Relaxed structures from a DFT study of Re on Si's site at the perfect 60° dislocation in Si (Fd-3m)

They can include metastable forms and reference structures, such as a clean host or a free molecule. Learned potentials proposed many of the starting structures, and made any amorphous part.

The defect in the dipole's cell (ReSi575, net moment 1 μB), relaxed in r2SCAN:
576
Lattice="18.2425 -18.9558 -1.0481 21.6862 18.9558 0.6063 0 0 15.3992" pbc="T T T"
Si 17.627 -2.764 -0.058
Si 23.804 -0.424 -0.15
Si 25.935 0.413 -0.133
Si 19.812 -16.201 -0.002
Si 22.101 -15.403 0.014
Si 20.045 -6.728 0.049
Si 15.477 -3.601 0.005
Si 22.103 -3.57 -0.026
Si 24.311 -2.753 0.001
Si 15.457 -15.434 0.054
Si 15.627 -13.084 0.118
Si 22.27 -13.035 0.064
Si 17.835 -12.254 0.076
Si 24.546 -12.272 0.109
Si 17.885 -9.894 0.098
Si 24.593 -9.877 0.108
Si 20.096 -9.09 0.077
Si 13.493 -6.841 0.135
Si 26.843 -6.649 0.128
Si 15.636 -5.956 0.081
Si 22.256 -5.933 0.052
Si 11.299 -3.178 0.137
Si 13.525 -9.162 0.16
Si 26.85 -9.076 0.17
Si 29.096 -5.758 0.193
Si 29.097 -3.302 0.154
Si 11.322 -9.898 0.321
Si 31.538 -2.635 0.347
Si 10.893 -0.93 0.328
Si 32.223 -0.327 0.42
Si 9.128 -6.143 0.47
Si 38.787 -0.426 0.5
Si 34.491 0.403 0.497
Si 30.462 3.862 0.541
Si 6.914 -6.788 0.591
Si 9.144 -3.857 0.58
Si 4.99 -2.746 0.747
Si 34.914 2.743 0.711
Si 32.995 6.746 0.853
Si 5.433 -0.411 0.96
Si 7.709 0.31 1.033
Si 1.139 0.411 0.964
Si 30.773 6.111 0.957
Si 8.4 2.619 1.129
Si 28.602 9.861 1.114
Si 29.074 0.751 1.335
Si 10.845 3.289 1.344
Si 10.843 5.742 1.299
Si 26.446 6.778 1.323
Si 13.089 9.059 1.32
Si 26.411 9.109 1.293
Si 24.303 13.066 1.344
Si 17.682 5.909 1.443
Si 24.301 5.919 1.407
Si 13.097 6.633 1.366
Si 19.894 6.706 1.443
Si 19.84 9.069 1.406
Si 15.345 9.861 1.378
Si 22.052 9.874 1.379
Si 22.098 12.234 1.393
Si 15.39 12.256 1.371
Si 17.664 13.019 1.411
Si 24.457 15.418 1.411
Si 15.63 2.724 1.504
Si 17.84 3.544 1.529
Si 24.492 3.569 1.491
Si 17.829 15.388 1.454
Si 20.115 16.186 1.468
Si 22.334 2.742 1.564
Si 13.977 -0.459 1.676
Si 20.535 -0.418 1.746
Si 16.117 0.386 1.671
Si 28.532 2.912 1.663
Si 27.125 -0.368 1.806
Si 22.71 0.397 1.763
Si 16.504 -16.239 1.95
Si 18.744 -15.402 1.934
Si 18.755 -3.572 1.883
Si 14.376 -2.811 1.924
Si 20.94 -2.766 1.878
Si 18.922 -13.042 1.99
Si 14.56 -12.267 2.047
Si 21.162 -12.242 1.989
Si 21.214 -9.876 2.002
Si 16.786 -9.103 2.026
Si 23.452 -9.09 2.023
Si 16.734 -6.749 2.006
Si 23.411 -6.713 1.989
Si 18.919 -5.933 1.966
Si 25.645 -5.904 2.032
Si 12.364 -3.909 2.041
Si 25.528 -3.526 1.958
Si 27.771 -2.657 2.025
Si 14.6 -9.93 2.081
Si 27.975 -9.923 2.115
Si 30.229 -6.62 2.143
Si 12.432 -6.192 2.113
Si 32.519 -5.882 2.245
Si 10.23 -9.169 2.287
Si 32.642 -3.495 2.277
Si 34.987 -2.762 2.34
Si 31.228 0.674 2.282
Si 10.227 -6.867 2.354
Si 35.489 -0.429 2.42
Si 37.76 0.378 2.442
Si 5.866 -5.965 2.539
Si 8.125 -2.952 2.54
Si 31.502 2.999 2.537
Si 5.938 -3.638 2.639
Si 33.785 3.633 2.582
Si 34.035 5.947 2.748
Si 10.846 -0.898 2.773
Si 2.186 -0.399 2.888
Si 4.476 0.405 2.928
Si 29.704 6.815 2.948
Si 8.567 -0.67 2.954
Si 4.951 2.742 2.985
Si 29.693 9.121 3.014
Si 7.299 3.464 3.055
Si 7.42 5.855 3.091
Si 9.71 6.597 3.2
Si 11.964 9.901 3.227
Si 25.317 9.922 3.213
Si 25.348 12.252 3.249
Si 12.154 2.623 3.325
Si 14.29 5.875 3.313
Si 27.537 6.059 3.252
Si 23.198 6.722 3.328
Si 16.485 9.069 3.313
Si 23.143 9.077 3.296
Si 18.724 9.857 3.329
Si 18.774 12.225 3.333
Si 21.015 13.026 3.328
Si 14.402 3.492 3.393
Si 21.014 5.912 3.375
Si 16.525 6.689 3.354
Si 21.189 15.387 3.381
Si 23.432 16.22 3.363
Si 12.691 0.304 3.504
Si 19.003 2.746 3.477
Si 25.502 2.772 3.475
Si 21.188 3.553 3.467
Si 17.222 -0.426 3.64
Si 19.385 0.397 3.641
Si 27.555 3.751 3.556
Si 23.91 -0.404 3.714
Si 26.075 0.469 3.733
Si 19.818 -16.2 3.842
Si 15.395 -15.431 3.849
Si 15.488 -3.604 3.85
Si 22.104 -3.563 3.825
Si 17.635 -2.77 3.799
Si 22.101 -15.396 3.86
Si 15.615 -13.081 3.95
Si 22.269 -13.031 3.912
Si 17.829 -12.257 3.92
Si 17.881 -9.896 3.944
Si 20.094 -9.091 3.924
Si 20.045 -6.726 3.896
Si 15.638 -5.96 3.936
Si 22.258 -5.93 3.901
Si 11.222 -3 3.85
Si 24.318 -2.752 3.855
Si 24.544 -12.27 3.956
Si 24.591 -9.878 3.957
Si 13.537 -9.186 4.041
Si 26.848 -9.081 4.021
Si 13.509 -6.875 4.04
Si 26.837 -6.658 3.979
Si 29.089 -5.771 4.043
Si 29.078 -3.324 3.999
Si 11.33 -9.907 4.181
Si 31.506 -2.646 4.183
Si 32.09 -0.316 4.227
Si 9.136 -6.098 4.308
Si 34.41 0.408 4.32
Si 6.923 -6.759 4.432
Si 9.136 -3.799 4.403
Si 38.801 -0.435 4.352
Si 34.818 2.753 4.476
Si 5.015 -2.749 4.613
Si 30.753 3.775 4.687
Si 33 6.74 4.713
Si 1.129 0.415 4.806
Si 30.786 6.074 4.837
Si 5.532 -0.423 4.851
Si 7.878 0.289 4.971
Si 8.433 2.625 4.991
Si 28.599 9.888 4.966
Si 26.418 6.864 5.144
Si 26.391 9.174 5.128
Si 10.861 3.297 5.203
Si 10.85 5.747 5.154
Si 13.102 6.634 5.218
Si 13.091 9.059 5.172
Si 15.348 9.856 5.23
Si 22.053 9.875 5.229
Si 15.394 12.249 5.224
Si 22.099 12.236 5.245
Si 24.309 13.061 5.2
Si 17.679 5.907 5.295
Si 24.294 5.939 5.256
Si 19.893 6.704 5.296
Si 19.841 9.07 5.257
Si 17.668 13.012 5.261
Si 17.835 15.378 5.304
Si 24.472 15.416 5.272
Si 20.117 16.18 5.316
Si 15.619 2.725 5.353
Si 22.284 2.748 5.423
Si 28.712 2.995 5.423
Si 17.836 3.54 5.382
Si 24.424 3.583 5.386
Si 13.846 -0.502 5.5
Si 16.013 0.376 5.507
Si 20.547 -0.419 5.577
Si 22.709 0.406 5.582
Si 18.76 -3.574 5.738
Si 20.942 -2.766 5.73
Si 27.24 -0.324 5.719
Si 16.475 -16.231 5.756
Si 18.728 -15.404 5.762
Si 18.919 -13.044 5.835
Si 21.16 -12.244 5.838
Si 23.414 -6.709 5.841
Si 18.928 -5.933 5.818
Si 12.293 -3.737 5.805
Si 25.538 -3.513 5.811
Si 14.38 -2.811 5.762
Si 14.587 -12.276 5.903
Si 14.625 -9.951 5.941
Si 21.213 -9.875 5.851
Si 16.797 -9.098 5.878
Si 23.452 -9.089 5.873
Si 16.744 -6.743 5.857
Si 12.387 -6.062 5.93
Si 25.649 -5.896 5.884
Si 27.785 -2.644 5.877
Si 27.975 -9.92 5.966
Si 30.229 -6.619 5.994
Si 10.239 -9.143 6.131
Si 32.519 -5.877 6.089
Si 32.639 -3.487 6.116
Si 10.221 -6.84 6.195
Si 34.985 -2.758 6.178
Si 35.469 -0.421 6.237
Si 31.364 0.651 6.221
Si 37.75 0.382 6.272
Si 5.883 -5.958 6.396
Si 8.188 -2.949 6.413
Si 29.087 0.876 6.439
Si 5.984 -3.628 6.503
Si 33.986 3.626 6.494
Si 31.8 2.941 6.551
Si 34.066 5.951 6.604
Si 2.162 -0.397 6.721
Si 4.433 0.417 6.739
Si 4.947 2.747 6.827
Si 29.706 6.853 6.795
Si 8.77 -0.725 6.91
Si 7.297 3.478 6.897
Si 7.417 5.864 6.937
Si 29.7 9.152 6.859
Si 9.708 6.602 7.049
Si 27.501 6.193 7.071
Si 11.964 9.903 7.078
Si 25.322 9.923 7.083
Si 25.361 12.257 7.109
Si 12.159 2.595 7.186
Si 14.403 3.484 7.25
Si 27.559 3.915 7.2
Si 14.289 5.869 7.167
Si 21.017 5.915 7.23
Si 16.524 6.685 7.208
Si 23.201 6.73 7.186
Si 16.484 9.066 7.166
Si 23.143 9.084 7.151
Si 18.723 9.854 7.182
Si 18.772 12.223 7.187
Si 21.011 13.023 7.18
Si 21.181 15.384 7.232
Si 23.418 16.22 7.207
Si 18.997 2.747 7.336
Si 25.56 2.795 7.303
Si 21.178 3.555 7.338
Si 12.757 0.28 7.428
Si 17.224 -0.419 7.457
Si 23.824 -0.401 7.547
Si 19.4 0.399 7.474
Si 17.629 -2.762 7.643
Si 25.964 0.444 7.552
Si 19.802 -16.201 7.685
Si 15.495 -15.434 7.725
Si 22.094 -15.404 7.708
Si 20.049 -6.723 7.749
Si 15.479 -3.596 7.705
Si 22.107 -3.561 7.676
Si 24.315 -2.739 7.701
Si 15.637 -13.082 7.81
Si 22.268 -13.035 7.762
Si 17.842 -12.25 7.772
Si 24.544 -12.273 7.809
Si 17.889 -9.891 7.795
Si 24.592 -9.878 7.808
Si 20.1 -9.086 7.776
Si 13.501 -6.831 7.836
Si 26.842 -6.651 7.83
Si 15.642 -5.949 7.781
Si 22.26 -5.926 7.753
Si 11.3 -3.175 7.837
Si 13.541 -9.148 7.86
Si 26.849 -9.077 7.871
Si 29.095 -5.76 7.895
Si 29.094 -3.305 7.853
Si 11.342 -9.878 8.025
Si 31.538 -2.642 8.041
Si 10.894 -0.928 8.027
Si 32.231 -0.338 8.132
Si 9.129 -6.138 8.171
Si 38.783 -0.424 8.205
Si 34.504 0.392 8.2
Si 6.915 -6.781 8.293
Si 9.145 -3.853 8.279
Si 4.989 -2.744 8.445
Si 34.973 2.726 8.367
Si 30.795 3.85 8.521
Si 33.028 6.773 8.555
Si 5.432 -0.41 8.659
Si 7.708 0.31 8.732
Si 1.136 0.41 8.665
Si 30.814 6.133 8.675
Si 8.399 2.619 8.83
Si 28.6 9.87 8.826
Si 29.047 0.93 8.876
Si 10.845 3.289 9.044
Si 10.843 5.742 9
Si 26.43 6.849 9.038
Si 13.089 9.06 9.022
Si 26.394 9.16 9.004
Si 24.303 13.067 9.048
Si 28.659 3.182 9.071
Si 17.686 5.911 9.147
Si 24.302 5.94 9.114
Si 13.097 6.633 9.067
Si 19.842 9.07 9.109
Si 15.346 9.861 9.08
Si 22.053 9.874 9.085
Si 22.098 12.234 9.095
Si 15.39 12.257 9.075
Si 17.665 13.021 9.112
Si 24.457 15.419 9.113
Si 15.635 2.727 9.212
Si 17.847 3.547 9.244
Si 24.471 3.588 9.226
Si 19.898 6.707 9.15
Si 17.827 15.391 9.156
Si 20.114 16.188 9.167
Si 22.321 2.752 9.278
Si 13.979 -0.456 9.377
Si 20.549 -0.41 9.447
Si 16.118 0.389 9.373
Si 27.194 -0.284 9.5
Si 22.727 0.41 9.467
Si 16.516 -16.239 9.643
Si 18.751 -15.4 9.629
Si 18.761 -3.565 9.584
Si 14.379 -2.806 9.625
Si 20.946 -2.758 9.579
Si 18.925 -13.04 9.689
Si 14.586 -12.257 9.745
Si 21.164 -12.238 9.689
Si 21.218 -9.87 9.702
Si 16.799 -9.094 9.726
Si 23.457 -9.08 9.723
Si 16.741 -6.741 9.706
Si 23.421 -6.699 9.69
Si 18.925 -5.926 9.667
Si 25.656 -5.881 9.731
Si 12.366 -3.903 9.741
Si 25.548 -3.494 9.657
Si 27.789 -2.602 9.718
Si 14.617 -9.921 9.78
Si 27.974 -9.922 9.816
Si 30.228 -6.617 9.845
Si 12.438 -6.185 9.813
Si 32.518 -5.877 9.948
Si 31.182 0.705 9.947
Si 10.242 -9.156 9.988
Si 32.635 -3.489 9.982
Si 34.981 -2.76 10.042
Si 10.233 -6.857 10.055
Si 35.474 -0.426 10.139
Si 37.752 0.381 10.15
Si 5.864 -5.956 10.239
Si 8.125 -2.949 10.239
Si 5.938 -3.631 10.338
Si 31.836 2.924 10.327
Si 34.017 3.62 10.306
Si 34.071 5.949 10.444
Si 10.846 -0.895 10.473
Si 2.185 -0.397 10.589
Si 4.474 0.405 10.628
Si 8.568 -0.668 10.653
Si 4.942 2.743 10.683
Si 29.728 6.831 10.655
Si 29.706 9.134 10.719
Si 7.293 3.464 10.755
Si 7.418 5.856 10.791
Si 27.548 6.101 10.94
Si 9.708 6.598 10.9
Si 11.963 9.903 10.928
Si 25.314 9.934 10.936
Si 12.153 2.625 11.026
Si 14.29 5.876 11.014
Si 23.209 6.723 11.045
Si 16.485 9.07 11.015
Si 23.145 9.079 11.005
Si 18.724 9.859 11.031
Si 18.774 12.228 11.035
Si 25.347 12.261 10.96
Si 21.015 13.028 11.03
Si 14.401 3.494 11.095
Si 27.64 3.79 11.07
Si 21.024 5.914 11.084
Si 16.526 6.69 11.056
Si 21.188 15.389 11.082
Si 23.432 16.22 11.065
Si 12.691 0.306 11.204
Si 19.026 2.752 11.193
Si 25.581 2.813 11.174
Si 21.22 3.558 11.199
Si 17.229 -0.42 11.339
Si 19.394 0.402 11.341
Si 23.948 -0.378 11.415
Si 26.117 0.511 11.437
Si 19.811 -16.197 11.548
Si 15.492 -3.599 11.55
Si 22.119 -3.547 11.525
Si 17.639 -2.764 11.499
Si 15.466 -15.434 11.578
Si 22.096 -15.395 11.563
Si 22.268 -13.029 11.613
Si 17.838 -12.252 11.623
Si 17.889 -9.89 11.646
Si 20.101 -9.083 11.625
Si 20.054 -6.717 11.596
Si 15.643 -5.954 11.636
Si 22.267 -5.916 11.601
Si 11.223 -2.996 11.551
Si 24.336 -2.728 11.554
Si 15.628 -13.078 11.655
Si 24.543 -12.267 11.656
Si 24.592 -9.874 11.657
Si 13.548 -9.18 11.739
Si 26.848 -9.075 11.72
Si 13.515 -6.869 11.74
Si 26.84 -6.648 11.678
Si 29.087 -5.758 11.742
Si 29.08 -3.303 11.699
Si 11.343 -9.902 11.876
Si 31.495 -2.629 11.888
Si 31.997 -0.28 11.932
Si 9.139 -6.093 12.008
Si 34.365 0.415 12.03
Si 6.923 -6.746 12.13
Si 9.137 -3.795 12.103
Si 38.799 -0.43 12.056
Si 34.925 2.735 12.226
Si 5.014 -2.747 12.314
Si 30.939 3.752 12.32
Si 33.023 6.744 12.403
Si 1.128 0.417 12.508
Si 30.82 6.062 12.527
Si 5.533 -0.422 12.551
Si 7.878 0.289 12.671
Si 8.43 2.625 12.689
Si 28.601 9.905 12.659
Si 26.407 9.161 12.836
Si 28.846 3.113 12.948
Si 10.857 3.297 12.902
Si 10.848 5.747 12.853
Si 13.1 6.635 12.917
Si 26.45 6.847 12.868
Si 13.09 9.06 12.871
Si 15.346 9.859 12.93
Si 22.053 9.875 12.934
Si 22.099 12.237 12.946
Si 15.393 12.252 12.925
Si 24.309 13.063 12.909
Si 17.681 5.907 12.995
Si 24.323 5.935 12.968
Si 19.894 6.705 12.998
Si 19.841 9.07 12.958
Si 17.666 13.016 12.962
Si 17.831 15.382 13.007
Si 24.472 15.419 12.976
Si 20.115 16.184 13.017
Si 15.621 2.726 13.053
Si 22.382 2.764 13.144
Si 17.839 3.54 13.084
Si 24.559 3.595 13.134
Si 13.848 -0.5 13.198
Si 16.015 0.378 13.206
Si 20.562 -0.408 13.274
Si 22.728 0.412 13.281
Si 18.765 -3.569 13.436
Si 20.949 -2.758 13.428
Si 16.49 -16.232 13.498
Si 18.738 -15.402 13.484
Si 18.921 -13.041 13.541
Si 21.163 -12.239 13.541
Si 23.424 -6.695 13.54
Si 18.931 -5.928 13.517
Si 12.296 -3.732 13.504
Si 25.561 -3.48 13.511
Si 14.383 -2.808 13.462
Si 27.27 -0.252 13.452
Si 14.592 -12.272 13.605
Si 14.629 -9.948 13.642
Si 21.218 -9.869 13.552
Si 16.8 -9.094 13.578
Si 23.458 -9.079 13.573
Si 16.747 -6.74 13.557
Si 12.393 -6.055 13.629
Si 25.661 -5.872 13.583
Si 27.812 -2.584 13.582
Si 27.975 -9.918 13.664
Si 30.228 -6.614 13.69
Si 10.252 -9.13 13.822
Si 32.517 -5.87 13.788
Si 32.634 -3.478 13.816
Si 10.229 -6.831 13.893
Si 34.981 -2.754 13.882
Si 35.453 -0.415 13.934
Si 31.292 0.698 13.949
Si 37.743 0.385 13.974
Si 5.883 -5.957 14.097
Si 8.187 -2.95 14.113
Si 5.983 -3.627 14.204
Si 34.022 3.637 14.199
Si 29.016 1.076 14.28
Si 31.851 2.943 14.254
Si 34.071 5.959 14.305
Si 2.164 -0.394 14.42
Si 4.435 0.417 14.439
Si 4.946 2.748 14.528
Si 29.732 6.885 14.464
Si 29.716 9.18 14.539
Si 8.77 -0.725 14.611
Si 7.296 3.479 14.597
Si 7.417 5.865 14.636
Si 9.708 6.604 14.748
Si 27.569 6.094 14.765
Si 11.963 9.906 14.776
Si 25.332 9.908 14.786
Si 25.365 12.246 14.813
Si 12.156 2.593 14.883
Si 14.399 3.483 14.946
Si 14.287 5.868 14.865
Si 21.023 5.911 14.928
Si 16.521 6.685 14.905
Si 23.207 6.725 14.884
Si 16.482 9.066 14.864
Si 23.148 9.079 14.851
Si 18.721 9.855 14.88
Si 18.771 12.223 14.885
Si 21.01 13.024 14.879
Si 21.181 15.385 14.931
Si 23.417 16.224 14.908
Si 19.012 2.746 15.028
Si 21.2 3.551 15.027
Re 27.943 3.774 14.984
Si 12.755 0.279 15.127
Si 25.776 2.792 15.056
Si 17.224 -0.421 15.154
Si 19.401 0.397 15.169
